First-principles data

LaTaN2O (110) surface in Fmmm, #69, 11.2 Å thin film by PBEsol -> surface energy 1.28 J/m2
ordered Sn0.5Si0.5C in P3m1, #156, neutral interstitial H (H_i), pure-element reservoirs, 32-atom supercell by MACE-MPA-0 (machine-learned potential) -> defect formation energy 0.78 eV
TaSiC2 in P3m1, #156, N-on-C substitution (N_C) (site 1 of 6), 1/24 substitution by r2SCAN -> DOS near EF (about ±0.4 eV) 0.145 states/eV per atom
ordered Zr0.5Ti0.5O2 in Pmma, #51, Nb-on-Ti substitution (Nb_Ti), doped with 25% niobium by PBEsol (remark: doubtful) -> total magnetization of the cell 0.000 μB, maximum local spin moment 0.000 μB
ScInN2 in C2/m, (010) surface, 6.5 Å film by r2SCAN -> avg. NN distance rNN 2.121 Å, distance between the top and bottom atomic planes of the slab 4.942 Å, shortest interatomic distance 2.036 Å
ordered Hf0.5Ti0.5C (10-10) surface in R-3m, #166, 5.5 Å thin film by PBEsol -> work function 4.01 eV
In12TeSe10S, free-standing 2D crystal by LDA -> VBM depth below vacuum 6.06 eV
lithium bismuthide (Li3Bi) in Immm, #71 by PBEsol -> computed band gap 0.40 eV; vs experiment: Li3Bi (Fm-3m): band gap = 0.7 eV (thermal gap)
D023 ZrAl3 in I4/mmm, neutral Zr vacancy, 40-atom cell by rev-vdW-DF2 -> DOS near EF (about ±0.4 eV) 0.290 states/eV per atom
ScIn3N4 in P-43m by PBE -> mean atomic volume 15.7 Å³/atom
KO3Cl phase II in R3m, neutral O vacancy, 45-atom cell by r2SCAN -> average nearest-neighbor outward relaxation at the defect site -0.161 Å, largest host-atom relaxation distance 0.247 Å
ordered Hg0.125Zn0.875Se0.125S0.875 in Pm, #6 by Stillinger-Weber (force field) -> bulk modulus K 82 GPa